According to r2SCAN+rVV10, ordered Na1.5Li0.5PaTe3 in C2/m, #12 has an electron m* at 2° relative to [101] of 7.3 m_0, a [10−1]-direction electron mass of 10 m_0 and an electron effective mass along the b axis of 14 m_0.

According to r2SCAN, ordered K1.5Li0.5NpO3 in C2/m, #12 has an effective mass of electrons along the crystallographic a axis of 15 m_0 and an electron effective mass along the b axis of 37 m_0.

At the r2SCAN level, Li4NdTm3Se8 in R-3m, #166 shows an ab-plane effective electron mass of 0.45 m_0 and an electron effective mass along c of 0.63 m_0.

At the r2SCAN+rVV10 level, C16H11NO2 in P-1, #2 shows an electron m* at 7° relative to [111] of 2.2 m_0, an electron m* at 19° relative to [1−10] of 4.5 m_0 and an electron m* at 4° relative to [11−1] of 5.2 m_0.

At the r2SCAN+rVV10 level, C10H6Br2 in Pnma, #62 shows an electron effective mass along c of 1.7 m_0, an effective mass of electrons along the crystallographic a axis of 2.5 m_0 and an electron effective mass along the b axis of 30 m_0.

According to r2SCAN, MnSc2NpO8 in Cmmm has an electron effective mass along c of 1.3 m_0, an effective mass of electrons along the crystallographic a axis of 3.4 m_0 and an electron effective mass along the b axis of 4.6 m_0.

At the r2SCAN+rVV10 level, C4H8Br2O2Zn in P2_1/c, #14 shows an electron effective mass along a direction 9° from [100] of 0.91 m_0, an effective electron mass at 9° to the ab-plane normal of 1.2 m_0 and an electron effective mass along the b axis of 1.5 m_0.

According to r2SCAN+rVV10, Cs2TlIF2 in P4/mmm, #123 has an ab-plane effective electron mass of 0.94 m_0 and an electron effective mass along c of 0.17 m_0.

At the r2SCAN level, KYP4O12 in C2/c, #15 shows an electron effective mass along the b axis of 0.50 m_0, an electron effective mass along a direction 16° from [100] of 0.53 m_0 and an effective electron mass at 16° to the ab-plane normal of 0.57 m_0.

At the r2SCAN+rVV10 level, BaCaMnTe3 in Cmcm, #63 shows an effective mass of electrons along the crystallographic a axis of 0.38 m_0, an electron effective mass along the b axis of 0.65 m_0 and an electron effective mass along c of 0.72 m_0.

At the r2SCAN+rVV10 level, RaSr3Br8 in I4/mmm, #139 shows an ab-plane effective electron mass of 0.36 m_0 and an electron effective mass along c of 0.37 m_0.

At the r2SCAN level, Mg2NbPt3Sb3 in Cc shows an electron effective mass along a direction 7° from [100] of 0.44 m_0, an electron effective mass along the b axis of 0.80 m_0 and an effective electron mass at 7° to the ab-plane normal of 0.93 m_0.

According to r2SCAN, Cu2AlBS4 in I-4, #82 has an ab-plane effective electron mass of 0.40 m_0 and an electron effective mass along c of 0.77 m_0.

At the r2SCAN+U level, CsAgNiF5 in Imma, #74 shows an electron effective mass along c of 0.69 m_0, an electron effective mass along the b axis of 1.0 m_0 and an effective mass of electrons along the crystallographic a axis of 3.1 m_0.

At the r2SCAN+rVV10 level, K3PuSb2Te6 in C2/m shows an effective mass of electrons along the crystallographic a axis of 9.5 m_0 and an electron effective mass along the b axis of 16 m_0.

At the r2SCAN level, YTaCo2Sb2 in Pmn2_1, #31 shows an electron effective mass along c of 1.1 m_0, an effective mass of electrons along the crystallographic a axis of 1.4 m_0 and an electron effective mass along the b axis of 1.6 m_0.

According to r2SCAN, Ca3(PO4)2 in Amm2 has an electron effective mass along the b axis of 0.54 m_0, an electron effective mass along c of 0.73 m_0 and an effective mass of electrons along the crystallographic a axis of 0.83 m_0.

At the r2SCAN+U level, MgMnGe2O6 in C2/c, #15 shows an electron effective mass at 6° from the c axis of 0.35 m_0, an effective electron mass at 6° to the a* axis of 0.38 m_0 and an electron effective mass along the b axis of 0.40 m_0.

According to r2SCAN+rVV10, ThS2Br2 in P-1 has an electron m* at 23° relative to [01−1] of 11 m_0, an electron effective mass along a direction 22° from [100] of 19 m_0 and an electron m* at 17° relative to [011] of 28 m_0.

According to r2SCAN, Ca2AgBiS4 in Fmm2 has an electron effective mass along c of 0.15 m_0, an effective mass of electrons along the crystallographic a axis of 0.21 m_0 and an electron effective mass along the b axis of 3.1 m_0.

At the r2SCAN+U level, Ca2YWO6 in P2_1/c, #14 shows an electron effective mass along the b axis of 0.75 m_0, an effective mass of electrons along the crystallographic a axis of 1.0 m_0 and an effective mass of electrons along the ab-plane normal of 6.7 m_0.

According to r2SCAN+U, CsBe2MoF8 in R-3 has an ab-plane effective electron mass of 46 m_0.

At the r2SCAN+rVV10 level, C10H2I2O2S2 in P2_1/c, #14 shows an electron effective mass along a direction 3° from [100] of 1.6 m_0, an effective electron mass at 3° to the ab-plane normal of 6.0 m_0 and an electron effective mass along the b axis of 28 m_0.

According to r2SCAN+U, 21R hexagonal perovskite Ba7Ca2Mn5O20 has an ab-plane effective electron mass of 2.8 m_0.